1. orthorhombic AlB2P2As (Imm2): DFT (r2SCAN) hole conductivity effective mass (directional harmonic mean) 0.274 m₀
2. Mg3Hg4S5Se2 (R3m): DFT (r2SCAN) hole conductivity effective mass (directional harmonic mean) 0.266 m₀
3. AuTlBr4 (C2/m): SCAN (remark: doubtful) hole conductivity effective mass (directional harmonic mean) 1.258 m₀
4. tetragonal BeMg4S5 (I-4m2): r²SCAN+rVV10 hole conductivity effective mass (directional harmonic mean) 0.823 m₀
5. tetragonal BeAg2GeS4 (I-4): DFT (r2SCAN) (remark: doubtful) hole conductivity effective mass (directional harmonic mean) 0.693 m₀
6. Li2SiF6 (P-31m): vdW-DF2 (remark: doubtful) hole conductivity effective mass (directional harmonic mean) 6.866 m₀
7. orthorhombic Cu2MnZrSe4 (Fmm2): DFT-PBEsol (remark: doubtful) hole conductivity effective mass (directional harmonic mean) 0.895 m₀
8. orthorhombic Al5N2P2As (Imm2): EV93 (remark: doubtful) hole conductivity effective mass (directional harmonic mean) 0.505 m₀
9. trigonal In2ZrBr6 (P-3m1): r²SCAN+rVV10 hole conductivity effective mass (directional harmonic mean) 0.882 m₀
10. monoclinic K2AlGaS4 (C2): DFT-PBEsol hole conductivity effective mass (directional harmonic mean) 1.589 m₀, arithmetic mean of the Voigt and Reuss shear moduli 9.71 GPa, Hill-averaged Young's modulus 24.60 GPa, highest Gamma-point phonon wavenumber of the calculated cell 465.9 cm⁻¹, mixing energy relative to KAlS2 and KGaS2 in the C2/c structure 1.914 meV atom⁻¹, Voigt-Reuss-Hill Poisson ratio ν_VRH 0.266
11. hexagonal Ba3As2Sb (P-62m): DFT (r2SCAN) hole conductivity effective mass (directional harmonic mean) 0.693 m₀
12. orthorhombic Ba2SrMgS4 (Cmmm): DFT (LDA) (remark: doubtful) hole conductivity effective mass (directional harmonic mean) 0.575 m₀
13. tetragonal CuAlSnTe4 (I-4): DFT (r2SCAN) hole conductivity effective mass (directional harmonic mean) 0.285 m₀
14. Li3InAl2Te6 (I-4): DFT (r2SCAN) hole conductivity effective mass (directional harmonic mean) 0.476 m₀
15. tetragonal BaSrCa2O4 (P4/mmm): AM05 (remark: doubtful) hole conductivity effective mass (directional harmonic mean) 0.802 m₀
16. monoclinic Ag2Ga2S3Te (C2): DFT (r2SCAN) hole conductivity effective mass (directional harmonic mean) 0.369 m₀